Relaxed structures from a DFT study of interstitial O near the interface of Al2O3 on GaN(0001)

They can include metastable forms and reference structures, such as a clean host or a free molecule. Learned potentials proposed many of the starting structures, and made any amorphous part.

A periodic cell (Al52Ga75H4N75O80, charge +1, net moment 1 μB), relaxed in r2SCAN:
286
Lattice="11.4785 0 0 -0.4415 11.47 0 -0.3313 -0.3754 23.6772" pbc="T T T"
N 0.796 10.075 0.023
N 8.765 2.439 0.084
N 2.543 3.997 0.073
N 10.969 4.761 0.086
N 4.734 6.256 0.09
N 6.974 8.54 0.093
N 6.546 0.16 0.224
N 0.352 1.669 0.175
N 1.685 7.056 0.239
N 3.913 9.358 0.184
N 10.03 7.808 0.276
N 9.158 10.861 0.272
Ga 6.541 6.725 0.527
Ga 5.165 1.478 0.67
Ga 2.171 2.186 0.696
Ga 7.368 3.644 0.676
Ga 4.325 4.478 0.742
Ga 2.548 10.624 0.738
Ga 8.31 0.705 0.839
Ga 10.5 2.985 0.756
Ga 1.245 5.235 0.787
Ga 9.675 5.993 0.806
Ga 3.488 7.575 0.821
Ga 0.342 8.353 0.823
Ga 5.669 9.809 0.839
Ga 10.97 11.322 0.787
Ga 8.671 9.061 0.884
N 6.94 6.372 2.311
N 7.448 3.642 2.648
N 5.172 1.505 2.655
N 2.118 2.212 2.663
N 10.526 2.955 2.707
N 4.319 4.543 2.709
N 1.257 5.261 2.728
N 9.718 5.975 2.732
N 2.518 10.649 2.699
N 10.947 11.373 2.728
N 8.296 0.666 2.765
N 6.05 7.274 2.776
N 3.299 7.622 2.75
N 0.292 8.349 2.755
N 8.677 9.078 2.809
N 5.596 9.983 2.766
Ga 3.433 0.952 3.341
Ga 5.65 3.263 3.333
Ga 6.49 0.27 3.374
Ga 0.371 1.685 3.357
Ga 8.773 2.422 3.375
Ga 2.564 3.974 3.359
Ga 11.014 4.708 3.395
Ga 8.04 5.323 3.398
Ga 4.54 6.329 3.435
Ga 1.587 7.064 3.399
Ga 10.022 7.8 3.399
Ga 3.84 9.39 3.372
Ga 0.785 10.117 3.4
Ga 9.188 10.873 3.4
Ga 6.904 8.792 3.517
N 6.514 0.212 5.322
N 3.425 0.947 5.299
N 0.35 1.695 5.311
N 8.745 2.473 5.324
N 5.644 3.248 5.287
N 2.539 3.988 5.315
N 10.945 4.747 5.34
N 7.851 5.524 5.294
N 1.639 7.049 5.344
N 10.046 7.812 5.341
N 3.859 9.37 5.325
N 0.778 10.11 5.341
N 9.185 10.888 5.344
N 4.714 6.3 5.351
N 6.965 8.647 5.418
Ga 4.306 4.501 5.948
Ga 6.513 6.82 5.915
Ga 11.39 -0.077 5.998
Ga 8.288 0.685 5.975
Ga 5.181 1.47 5.956
Ga 2.102 2.207 5.977
Ga 10.514 2.961 5.988
Ga 7.405 3.737 5.962
Ga 1.226 5.265 5.999
Ga 9.619 6.03 5.98
Ga 3.399 7.595 5.979
Ga 0.33 8.331 5.997
Ga 8.755 9.11 6.011
Ga 5.607 9.912 5.999
Ga 2.535 10.643 5.978
N -0.078 -0.089 7.949
N 8.29 0.674 7.921
N 5.172 1.462 7.897
N 2.094 2.206 7.933
N 10.519 2.955 7.94
N 7.414 3.745 7.9
N 4.311 4.515 7.88
N 9.607 6.025 7.917
N 6.539 6.819 7.868
N 3.415 7.588 7.914
N 0.341 8.319 7.944
N 8.769 9.099 7.945
N 5.62 9.899 7.931
N 2.526 10.639 7.923
N 1.216 5.265 7.962
Ga 8.738 2.457 8.546
Ga 5.634 3.241 8.513
Ga 2.569 3.982 8.549
Ga 4.767 6.311 8.482
Ga 6.972 8.622 8.512
Ga 6.508 0.219 8.572
Ga 3.42 0.94 8.587
Ga 0.349 1.673 8.632
Ga 10.904 4.751 8.583
Ga 7.836 5.538 8.552
Ga 1.67 7.063 8.586
Ga 10.065 7.792 8.598
Ga 3.852 9.376 8.557
Ga 0.786 10.091 8.617
Ga 9.194 10.89 8.593
N 5.633 3.259 10.433
N 4.781 6.329 10.402
N 6.988 8.669 10.442
N 6.485 0.259 10.515
N 3.398 0.931 10.538
N 8.74 2.458 10.479
N 2.601 3.979 10.503
N 7.814 5.54 10.51
N 10.07 7.757 10.543
N 3.85 9.382 10.49
N 9.215 10.895 10.534
N 0.347 1.64 10.622
N 10.877 4.748 10.552
N 1.696 7.035 10.562
N 0.8 10.026 10.577
Ga 7.394 3.727 11.047
Ga 1.226 5.22 11
Ga 10.477 2.932 11.137
Ga 4.378 4.566 11.062
Ga 6.51 6.873 11.065
Ga 3.489 7.591 11.088
Ga 8.771 9.115 11.091
Ga 5.634 9.926 11.059
Ga 8.279 0.678 11.185
Ga 5.141 1.529 11.176
Ga 2.123 2.218 11.2
Ga 2.536 10.619 11.209
Ga 9.535 6.023 11.268
Ga 0.34 8.244 11.255
Ga -0.511 11.277 11.3
H 8.316 0.629 12.718
O 1.118 5.03 12.829
O 6.589 7.382 12.829
O 4.771 1.959 12.946
O 7.322 3.372 12.868
O 4.786 4.791 12.898
O 3.883 7.504 12.888
O 9.078 8.967 12.919
O 5.348 9.987 12.875
O 1.831 2.453 13.038
O 10.402 3.003 13.071
O 9.037 6.133 13.123
O -0.243 10.712 13.091
O 2.566 10.842 13.091
O 0.232 7.862 13.161
Al 5.61 3.324 13.728
Al 8.146 7.673 13.653
Al 0.515 3.592 13.781
Al 5.302 8.372 13.8
Al 8.737 2.896 13.868
Al 4.029 6.06 13.913
Al 0.848 6.383 13.924
Al 4.178 10.876 13.929
Al 10.576 9.205 14.062
Al 1.14 11.151 14.296
Al 2.856 2.409 14.504
O 8.659 1.333 14.751
O -0.283 5.236 14.806
O 2.429 6.202 14.759
O 6.972 8.614 14.849
Al 9.35 5.733 14.893
O 5.534 0.466 14.995
O 4.113 3.628 14.971
O 4.255 9.409 14.967
O 5.089 6.847 15.057
O 9.662 7.62 15.093
O 0.418 0.796 15.155
O 3.038 0.761 15.221
O 6.646 2.976 15.213
O 8.986 4.012 15.166
O 0.726 9.643 15.229
O 9.451 10.238 15.216
Al 10.149 0.495 15.359
O 1.363 3.158 15.357
Al 7.023 1.172 15.574
O 7.543 5.939 15.641
Al 7.964 9.637 15.936
Al 6.509 7.31 16.114
Al 7.473 4.215 16.26
Al 4.499 0.84 16.479
Al 2.424 6.491 16.505
O 7.253 11.09 16.547
Al 0.632 1.963 16.617
Al -0.145 5.036 16.601
Al 4.344 3.971 16.694
Al 4.074 9.153 16.655
O 2.584 8.216 16.848
O 10.338 1.402 16.851
O 9.747 5.816 16.943
O 0.761 6.451 16.923
Al 0.994 9.128 16.882
Al 9.635 7.605 16.997
O 7.984 8.267 17.078
O 6.146 1.441 17.193
O 3.823 2.378 17.256
O 5.924 4.531 17.33
O 5.333 8.046 17.341
O 3.253 5.225 17.415
O 10.792 8.886 17.427
O 3.977 10.753 17.448
O -0.032 3.532 17.497
O 8.51 3.806 17.75
Al 9.57 2.447 18.011
Al 7.146 0.371 18.062
O 1.524 1.397 18.114
O 1.569 9.864 18.475
Al 9.087 5.35 18.648
O 8.49 1.187 18.757
Al 3.283 2.311 18.929
O 9.706 7.203 18.994
Al 5.887 4.626 19.13
Al 5.077 7.674 19.052
Al 10.287 9.3 19.098
Al 1.54 -0.019 19.208
O 5.911 10.788 19.234
O 2.134 3.671 19.317
Al 2.924 5.311 19.346
O 8.697 10.116 19.328
Al 4.095 10.653 19.342
O -0.618 11.015 19.306
Al 0.316 3.447 19.366
O 4.66 6.005 19.445
O 3.756 8.811 19.412
O 10.565 2.184 19.498
O 10.711 4.94 19.458
O 1.684 6.641 19.457
O 3.403 0.609 19.597
O 7.532 5.198 19.642
Al 1.953 8.444 19.639
Al 9.866 0.489 19.659
O 4.815 3.279 19.657
Al -0.183 6.658 19.797
Al 7.126 9.681 19.825
O 6.522 8.079 19.91
O 0.122 8.499 20.071
O 1.589 -0.282 21.137
O 6.744 2.096 21.333
O 0.554 3.593 21.298
O 3.039 5.113 21.27
O 3.989 10.622 21.317
O 9.332 0.609 21.399
Al 5.247 2.942 21.525
O 8.975 3.84 21.537
Al 7.633 5.093 21.492
O 10.791 6.308 21.547
O 2.049 8.647 21.462
O 3.431 2.285 21.557
O 5.843 4.778 21.557
O 7.253 9.748 21.599
Al 3.179 0.455 21.665
O 8.01 6.863 21.73
O 4.836 7.649 21.711
O 10.023 9.236 21.733
Al 0.483 9.581 21.749
Al 6.638 8.068 21.829
Al 8.366 2.11 21.866
Al 2.247 3.627 21.86
Al 10.627 4.504 21.868
Al 4.469 5.899 21.89
Al 3.671 9.008 22.004
Al 9.626 7.504 22.121
Al 8.77 10.459 22.127
H 0.006 1.272 22.831
H 6.242 -0.242 22.879
H 1.347 6.71 22.896
N 3.105 0.507 23.644
N 5.283 2.876 23.649
O 7.631 5.025 23.605

A periodic cell (Al52Ga75H4N75O80), relaxed in r2SCAN:
286
Lattice="11.4785 0 0 -0.4415 11.47 0 -0.3313 -0.3754 23.6772" pbc="T T T"
N 5.604 3.248 0.009
N 0.805 10.102 0.044
N 8.722 2.495 0.114
N 2.533 4.01 0.071
N 10.952 4.799 0.124
N 6.54 0.183 0.237
N 0.326 1.705 0.199
N 4.764 6.257 0.189
N 6.974 8.544 0.17
N 3.915 9.36 0.18
N 1.683 7.067 0.255
N 10.063 7.858 0.296
N 9.154 10.903 0.288
N 7.867 5.533 0.573
Ga 5.151 1.496 0.677
Ga 2.158 2.202 0.7
Ga 2.558 10.631 0.742
Ga 10.463 3.025 0.785
Ga 7.32 3.674 0.812
Ga 4.32 4.462 0.772
Ga 1.238 5.241 0.8
Ga 3.48 7.569 0.816
Ga 0.36 8.38 0.843
Ga 5.673 9.841 0.827
Ga 10.969 11.348 0.801
Ga 8.302 0.745 0.855
Ga 9.682 6.058 0.887
Ga 6.479 6.838 0.937
Ga 8.69 9.096 0.902
N 5.177 1.445 2.676
N 2.108 2.207 2.675
N 10.493 2.98 2.736
N 4.302 4.496 2.741
N 1.222 5.266 2.746
N 2.541 10.624 2.709
N 10.952 11.381 2.744
N 8.287 0.697 2.784
N 7.383 3.703 2.789
N 9.623 6.03 2.817
N 3.428 7.567 2.759
N 0.349 8.338 2.777
N 8.719 9.096 2.825
N 5.647 9.866 2.767
N 6.494 6.823 2.864
Ga 3.426 0.937 3.348
Ga 6.502 0.196 3.377
Ga 0.351 1.703 3.364
Ga 8.73 2.474 3.422
Ga 5.615 3.209 3.383
Ga 2.542 3.979 3.372
Ga 10.946 4.749 3.42
Ga 7.829 5.504 3.399
Ga 4.729 6.276 3.415
Ga 1.665 7.049 3.4
Ga 10.059 7.822 3.429
Ga 3.868 9.36 3.378
Ga 0.797 10.12 3.407
Ga 9.178 10.891 3.409
Ga 6.952 8.603 3.461
N 6.514 0.185 5.327
N 3.418 0.936 5.308
N 0.342 1.693 5.322
N 5.628 3.223 5.334
N 2.531 3.983 5.331
N 7.843 5.518 5.348
N 1.656 7.043 5.348
N 3.863 9.357 5.33
N 0.779 10.106 5.35
N 8.741 2.464 5.366
N 10.94 4.747 5.366
N 4.741 6.289 5.356
N 10.057 7.814 5.369
N 6.964 8.603 5.391
N 9.179 10.884 5.356
Ga 11.386 -0.083 5.998
Ga 8.282 0.676 5.986
Ga 5.178 1.443 5.966
Ga 2.098 2.199 5.981
Ga 10.509 2.96 6.002
Ga 7.399 3.736 5.976
Ga 4.302 4.497 5.956
Ga 1.221 5.262 6.003
Ga 9.606 6.025 5.987
Ga 6.523 6.8 5.971
Ga 3.419 7.572 5.971
Ga 0.342 8.323 6.001
Ga 8.744 9.1 6.004
Ga 5.625 9.879 5.982
Ga 2.539 10.629 5.979
N 8.285 0.664 7.934
N 5.169 1.445 7.908
N 2.09 2.196 7.939
N 7.407 3.736 7.924
N 4.308 4.508 7.892
N 9.602 6.019 7.933
N 6.535 6.815 7.913
N 3.418 7.575 7.912
N 0.342 8.309 7.949
N 8.76 9.092 7.947
N 5.624 9.886 7.924
N 2.525 10.625 7.925
N -0.083 -0.099 7.95
N 10.514 2.95 7.956
N 1.212 5.259 7.97
Ga 5.627 3.227 8.519
Ga 2.565 3.975 8.547
Ga 4.762 6.302 8.498
Ga 6.97 8.618 8.532
Ga 3.856 9.363 8.547
Ga 6.504 0.204 8.578
Ga 3.417 0.925 8.583
Ga 0.341 1.662 8.631
Ga 8.733 2.448 8.555
Ga 10.899 4.747 8.591
Ga 7.835 5.528 8.572
Ga 1.672 7.055 8.586
Ga 10.06 7.786 8.597
Ga 0.781 10.081 8.615
Ga 9.189 10.88 8.596
N 5.623 3.244 10.446
N 4.775 6.322 10.416
N 6.477 0.257 10.524
N 3.393 0.915 10.533
N 8.739 2.449 10.49
N 2.599 3.971 10.5
N 7.807 5.531 10.533
N 10.062 7.751 10.545
N 6.979 8.668 10.461
N 3.849 9.373 10.479
N 9.21 10.887 10.538
N 0.335 1.626 10.617
N 10.872 4.741 10.562
N 1.695 7.026 10.565
N 0.789 10.014 10.573
Ga 7.388 3.715 11.05
Ga 1.224 5.211 11
Ga 10.476 2.924 11.146
Ga 4.373 4.558 11.065
Ga 6.503 6.869 11.083
Ga 3.486 7.589 11.09
Ga 8.766 9.109 11.099
Ga 5.622 9.927 11.075
Ga 8.274 0.669 11.194
Ga 5.124 1.518 11.183
Ga 2.113 2.203 11.171
Ga 2.528 10.599 11.195
Ga 9.531 6.019 11.28
Ga 0.333 8.232 11.251
Ga -0.516 11.265 11.306
H 8.311 0.608 12.727
O 1.125 5.012 12.827
O 6.579 7.391 12.845
O 7.315 3.336 12.866
O 4.816 4.797 12.896
O 3.896 7.522 12.887
O 9.071 8.963 12.924
O 5.316 10.025 12.882
O 4.715 1.961 12.967
O 1.838 2.421 12.998
O 10.416 2.991 13.082
O 9.036 6.134 13.135
O 0.222 7.835 13.146
O -0.255 10.697 13.099
O 2.539 10.795 13.063
Al 5.616 3.317 13.738
Al 8.139 7.674 13.666
Al 0.552 3.564 13.774
Al 5.292 8.417 13.808
Al 8.742 2.897 13.877
Al 4.064 6.075 13.901
Al 0.861 6.371 13.918
Al 4.128 10.932 13.955
Al 10.57 9.184 14.072
Al 1.142 11.086 14.299
Al 2.933 2.35 14.414
O 2.455 6.197 14.723
O 8.69 1.334 14.757
O -0.253 5.229 14.822
O 6.966 8.64 14.85
O 4.138 3.607 14.946
Al 9.367 5.739 14.907
O 5.588 0.47 14.993
O 4.245 9.445 14.97
O 3.128 0.677 15.131
O 8.964 4.038 15.149
O 5.08 6.874 15.077
O 9.652 7.638 15.088
O 0.476 0.744 15.201
O 6.664 2.969 15.21
O 0.72 9.562 15.214
O 9.455 10.257 15.215
O 1.435 3.101 15.302
Al 10.193 0.508 15.365
Al 7.06 1.179 15.589
O 7.541 5.963 15.669
Al 7.968 9.659 15.931
Al 6.509 7.341 16.128
Al 7.446 4.23 16.26
Al 4.543 0.837 16.473
Al 2.475 6.523 16.456
Al 0.681 2.013 16.606
Al -0.081 5.145 16.617
O 7.271 11.104 16.567
Al 4.307 3.95 16.677
Al 4.1 9.194 16.659
O 10.375 1.512 16.804
O 0.762 6.665 16.785
O 9.779 5.848 16.913
O 2.658 8.221 16.854
Al 0.973 8.971 16.862
Al 9.621 7.639 17.003
O 7.977 8.295 17.075
O 6.164 1.452 17.203
O 3.781 2.338 17.182
O 5.884 4.513 17.313
O 5.363 8.113 17.346
O 3.148 5.171 17.353
O 10.749 8.938 17.417
O 0.12 3.632 17.473
O 4.001 10.777 17.468
O 8.531 3.82 17.713
Al 9.539 2.443 18.003
Al 7.142 0.366 18.082
O 1.545 1.405 18.113
O 1.54 9.821 18.449
Al 9.096 5.376 18.588
O 8.506 1.178 18.744
Al 3.216 2.281 18.859
O 9.705 7.229 18.959
Al 5.063 7.701 19.041
Al 5.796 4.647 19.143
Al 10.28 9.337 19.096
Al 1.545 -0.044 19.183
Al 2.896 5.328 19.346
O 4.573 6.047 19.272
O 5.918 10.798 19.269
O -0.627 11.054 19.289
Al 0.308 3.505 19.36
O 2.126 3.677 19.358
O 10.706 4.985 19.406
O 1.639 6.649 19.424
O 3.746 8.83 19.447
O 8.691 10.13 19.396
Al 4.102 10.664 19.372
O 10.569 2.226 19.459
O 4.741 3.193 19.521
O 7.52 5.278 19.494
O 3.381 0.591 19.594
Al 1.936 8.451 19.646
Al 9.869 0.528 19.695
Al -0.215 6.686 19.811
O 6.486 8.089 19.94
Al 7.117 9.677 19.882
O 0.097 8.52 20.083
O 1.581 -0.285 21.132
O 5.723 4.746 21.122
O 6.721 2.086 21.281
O 0.531 3.648 21.305
O 3.064 5.152 21.294
Al 7.613 5.166 21.289
O 3.982 10.623 21.335
O 9.312 0.663 21.422
Al 5.212 2.925 21.374
O 8.969 3.891 21.496
O 2.037 8.64 21.47
O 3.423 2.291 21.557
O 10.799 6.328 21.552
Al 3.165 0.46 21.673
O 8.08 6.933 21.653
O 7.246 9.739 21.655
Al 2.244 3.656 21.845
O 4.849 7.605 21.751
O 10.041 9.287 21.769
Al 0.479 9.598 21.771
Al 8.315 2.182 21.897
Al 10.604 4.536 21.915
Al 6.651 8.036 21.901
Al 4.543 5.845 21.99
Al 3.676 8.982 21.993
Al 9.653 7.543 22.143
Al 8.762 10.494 22.141
H 6.239 -0.221 22.892
H -0.032 1.311 22.854
O 6.964 5.028 22.92
H 1.349 6.72 22.912
N 3.089 0.516 23.651

A periodic cell (Al52Ga75H4N75O80, charge -1, net moment 1 μB), relaxed in r2SCAN:
286
Lattice="11.4785 0 0 -0.4415 11.47 0 -0.3313 -0.3754 23.6772" pbc="T T T"
N 5.586 3.193 0.03
N 2.518 3.934 0.037
N 0.763 9.927 0.008
N 7.854 5.401 0.118
N 0.326 1.561 0.18
N 8.678 2.324 0.15
N 4.749 6.21 0.162
N 6.925 8.499 0.19
N 3.874 9.304 0.17
N 6.501 0.089 0.267
N 1.674 6.96 0.291
N 10.029 7.727 0.339
N 9.138 10.784 0.294
N 10.931 4.621 0.479
Ga 5.147 1.422 0.682
Ga 2.136 2.127 0.678
Ga 7.347 3.659 0.728
Ga 4.299 4.421 0.747
Ga 2.495 10.554 0.686
Ga 10.423 2.805 0.779
Ga 1.255 5.156 0.813
Ga 9.553 5.921 0.827
Ga 6.552 6.68 0.778
Ga 3.466 7.508 0.794
Ga 5.63 9.755 0.843
Ga 10.964 11.199 0.764
Ga 8.267 0.598 0.885
Ga 0.313 8.236 0.872
Ga 8.675 8.976 0.878
N 5.166 1.384 2.683
N 2.093 2.142 2.665
N 10.477 2.871 2.747
N 7.382 3.657 2.722
N 4.286 4.435 2.72
N 2.514 10.562 2.684
N 10.941 11.294 2.73
N 8.267 0.608 2.811
N 1.222 5.189 2.77
N 9.592 5.947 2.809
N 6.513 6.723 2.751
N 3.42 7.504 2.75
N 0.338 8.255 2.808
N 8.706 9.019 2.822
N 5.619 9.793 2.784
Ga 3.41 0.87 3.328
Ga 5.616 3.157 3.342
Ga 6.48 0.12 3.382
Ga 0.345 1.612 3.356
Ga 8.702 2.404 3.394
Ga 2.538 3.905 3.371
Ga 10.923 4.67 3.383
Ga 7.822 5.437 3.381
Ga 4.744 6.22 3.359
Ga 1.664 6.976 3.401
Ga 10.037 7.734 3.408
Ga 6.937 8.508 3.408
Ga 3.838 9.3 3.364
Ga 0.782 10.044 3.399
Ga 9.171 10.806 3.401
N 6.498 0.134 5.334
N 3.406 0.885 5.301
N 0.336 1.636 5.324
N 5.624 3.177 5.31
N 2.528 3.929 5.333
N 7.829 5.465 5.339
N 4.742 6.244 5.321
N 3.845 9.309 5.326
N 8.723 2.415 5.351
N 10.93 4.689 5.351
N 1.652 6.988 5.356
N 10.048 7.757 5.365
N 6.949 8.541 5.36
N 0.771 10.055 5.352
N 9.173 10.829 5.358
Ga 4.3 4.455 5.934
Ga 8.273 0.626 5.969
Ga 5.165 1.401 5.952
Ga 2.091 2.148 5.978
Ga 10.497 2.908 5.983
Ga 7.389 3.687 5.963
Ga 1.21 5.207 5.99
Ga 9.598 5.969 5.968
Ga 6.514 6.749 5.956
Ga 3.417 7.521 5.956
Ga 0.332 8.272 5.99
Ga 8.73 9.042 5.98
Ga 5.614 9.821 5.962
Ga 2.528 10.583 5.977
Ga 10.937 11.333 5.997
N 8.278 0.635 7.925
N 5.157 1.421 7.903
N 2.085 2.168 7.944
N 10.506 2.917 7.95
N 7.401 3.704 7.917
N 4.301 4.482 7.881
N 9.598 5.985 7.925
N 6.529 6.782 7.904
N 3.416 7.545 7.91
N 0.338 8.283 7.95
N 8.754 9.059 7.933
N 5.616 9.852 7.914
N 2.52 10.6 7.931
N 1.205 5.227 7.967
N -0.526 11.342 7.957
Ga 8.725 2.417 8.548
Ga 5.62 3.204 8.511
Ga 2.559 3.949 8.548
Ga 4.758 6.272 8.495
Ga 6.965 8.588 8.515
Ga 3.849 9.337 8.546
Ga 6.495 0.176 8.56
Ga 3.409 0.901 8.592
Ga 0.337 1.639 8.632
Ga 10.894 4.715 8.583
Ga 7.832 5.498 8.56
Ga 1.667 7.026 8.577
Ga 10.055 7.755 8.585
Ga 0.78 10.054 8.621
Ga 9.182 10.85 8.579
N 5.619 3.244 10.438
N 4.776 6.311 10.418
N 6.982 8.656 10.447
N 6.47 0.246 10.511
N 8.729 2.435 10.49
N 2.591 3.965 10.512
N 7.809 5.52 10.525
N 10.063 7.739 10.54
N 3.841 9.369 10.49
N 9.21 10.879 10.525
N 3.387 0.915 10.551
N 0.335 1.629 10.627
N 10.87 4.73 10.561
N 1.692 7.019 10.562
N 0.795 10.011 10.591
Ga 7.382 3.707 11.048
Ga 1.217 5.21 11.008
Ga 10.464 2.917 11.146
Ga 4.367 4.549 11.076
Ga 6.509 6.859 11.075
Ga 3.484 7.579 11.088
Ga 8.769 9.102 11.085
Ga 5.625 9.914 11.056
Ga 8.267 0.652 11.187
Ga 5.128 1.52 11.186
Ga 2.11 2.205 11.207
Ga 2.53 10.607 11.231
Ga 9.53 6.009 11.277
Ga 0.332 8.228 11.252
Ga -0.52 11.273 11.297
H 8.292 0.582 12.719
O 1.101 5.064 12.844
O 6.609 7.396 12.831
O 4.744 2 12.949
O 7.304 3.385 12.876
O 4.762 4.803 12.917
O 3.894 7.526 12.884
O 9.093 8.995 12.912
O 5.35 10.003 12.873
O 1.811 2.465 13.042
O 10.383 3.031 13.084
O 9.05 6.15 13.136
O -0.242 10.783 13.1
O 2.573 10.88 13.119
O 0.234 7.891 13.161
Al 8.168 7.701 13.661
Al 5.593 3.349 13.754
Al 0.494 3.63 13.786
Al 5.318 8.386 13.804
Al 8.716 2.947 13.893
Al 4.026 6.091 13.923
Al 4.192 10.883 13.944
Al 0.837 6.419 13.952
Al 10.584 9.264 14.066
Al 1.128 11.216 14.322
Al 2.851 2.447 14.507
O 8.63 1.371 14.739
O -0.288 5.262 14.835
O 2.432 6.249 14.76
O 6.978 8.652 14.838
Al 9.347 5.769 14.923
O 5.509 0.52 14.999
O 4.108 3.644 15.017
O 5.108 6.872 15.043
O 4.282 9.425 14.974
O 9.661 7.669 15.082
O 0.384 0.815 15.246
O 6.64 3.027 15.228
O 8.971 4.054 15.191
O 0.716 9.683 15.196
O 9.434 10.307 15.2
O 3.002 0.822 15.267
O 1.352 3.186 15.334
Al 10.102 0.566 15.419
Al 7.006 1.217 15.583
O 7.546 5.982 15.641
Al 7.965 9.675 15.929
Al 6.517 7.349 16.12
Al 7.447 4.275 16.297
Al 4.491 0.902 16.519
Al 2.415 6.591 16.505
O 7.272 11.14 16.54
Al 0.58 2.08 16.606
Al -0.132 5.168 16.648
Al 4.096 9.198 16.674
O 10.266 1.642 16.828
Al 4.326 4.031 16.75
O 0.721 6.644 16.818
O 2.582 8.309 16.841
Al 0.973 9.222 16.871
O 9.749 5.9 16.965
Al 9.666 7.694 16.996
O 7.988 8.303 17.059
O 6.167 1.48 17.2
O 5.337 8.056 17.328
O 3.835 2.429 17.352
O 5.921 4.583 17.382
O 3.223 5.311 17.396
O 10.748 9.041 17.371
O 4.047 10.798 17.42
O 0.127 3.701 17.541
O 8.492 3.932 17.779
Al 7.143 0.377 18.07
Al 9.453 2.54 18.089
O 1.275 1.573 18.253
O 1.608 10.051 18.375
Al 9.07 5.532 18.7
O 8.46 1.237 18.785
O 9.75 7.35 18.979
Al 3.672 2.403 19.138
Al 5.087 7.689 19.052
Al 10.229 9.391 19.08
Al 0.673 3.071 19.191
Al 6.009 4.699 19.245
O 5.911 10.82 19.24
O -0.691 11.126 19.235
Al 1.494 0.068 19.264
O 2.388 3.683 19.342
O 3.775 8.86 19.332
O 8.623 10.179 19.311
Al 4.11 10.7 19.343
Al 2.942 5.408 19.378
O 4.687 6.01 19.438
O 1.718 6.736 19.372
O 3.499 0.676 19.487
Al 1.982 8.584 19.547
O 10.476 2.393 19.566
O 10.627 5.102 19.581
Al 9.799 0.513 19.717
O 5.13 3.226 19.724
O 7.608 5.323 19.714
Al -0.111 6.815 19.85
O 6.5 8.116 19.913
O 0.189 8.689 19.856
Al 7.088 9.712 19.897
Al 10.315 3.986 21.008
O 1.595 -0.008 21.052
O 0.588 3.469 21.136
O 8.645 3.347 21.306
O 3.057 5.16 21.3
O 3.955 10.619 21.29
O 9.284 0.507 21.433
O 2.066 8.695 21.366
O 6.48 1.608 21.54
O 3.484 2.321 21.489
Al 5.315 2.882 21.641
O 5.903 4.718 21.578
O -0.101 7.118 21.631
Al 3.165 0.477 21.664
O 4.815 7.627 21.725
O 9.922 9.131 21.66
O 7.163 9.77 21.662
Al 2.238 3.636 21.809
Al 7.818 5.087 21.752
O 7.921 6.95 21.792
Al 0.301 8.96 21.762
Al 8.123 1.82 21.947
Al 6.602 8.068 21.909
O 9.682 5.332 22.01
Al 4.542 5.852 21.968
Al 3.65 9 21.988
Al 8.76 10.336 22.147
Al 9.667 7.155 22.161
H 0 1.15 22.834
H 6.212 -0.275 22.921
H 1.239 6.607 22.948
N 3.083 0.465 23.644
